crystal, symmetry, case, functional, result
Mg3SiGe2N6, P31m, P31m order with 67% unlike pairs, PBEsol, length of lattice vector a 5.486 Å; c 5.332 Å; density 3.946 g/cm3; average nearest-neighbour interatomic distance 1.821 Å
ordered Hf0.5Zr0.5C, "P4/mmm, #123", -, r²SCAN, V/N 12.8 Å^3/atom
ordered In0.5Ga0.5Te, "P4/mmm, #123", -, PBE, ΔHf -0.24 eV/atom
Y2CoNi2P5, Ibam, -, PBE, length of lattice vector a 9.097 Å; b-axis lattice constant 10.76 Å; c 6.065 Å
Co2Mn2OF6, "Fd-3m, #227", -, PBE+U, length of lattice vector a 10.25 Å
ScGe2SbTe5, "P3m1, #156", "+3% biaxial strain in (0001), no Poisson relaxation", PBE+rVV10L, calculated energy band gap 0.40 eV
LiPSe2, "Cm, #8", -, PBE, density 3.896 g/cm3; average nearest-neighbour interatomic distance 2.373 Å; length of lattice vector a 5.438 Å; b-axis lattice constant 5.333 Å; c 5.776 Å; interaxial angle β in the conventional cell 94.66 °
ordered In0.75Ga0.25Se0.5S0.5, "P3m1, #156", under biaxial strain of -3.6% in the (0001) plane, r²SCANh, calculated minimum vertical band gap 2.310 eV
TiSiO4, Cmmm, -, rigid-ion Morse (force field), Voigt–Reuss–Hill shear modulus 128.7 GPa; modulus of elasticity (Hill average) 332.7 GPa
ordered W0.5Mo0.5Te2, -, "freestanding sheet, biaxially strained in plane by +0.8%", r²SCAN, average nearest-neighbour interatomic distance 2.732 Å; height difference Δz between the highest and lowest atoms 3.567 Å; shortest W–neighbor distance in the first coordination shell 2.731 Å; maximum distance from W to its first-shell neighbors 2.734 Å
ordered Al0.75Ga0.25Bi, "P-43m, #215", under biaxial strain of +0.5% in the (001) plane, PBEsol, calculated energy band gap 0.00 eV
Cs3Ca2Cl7, I4/mmm, on the lattice of Rb3Ca2Cl7, PBEsol, average nearest-neighbour interatomic distance 2.831 Å; average Cs-site bond length (first coordination sphere) 3.646 Å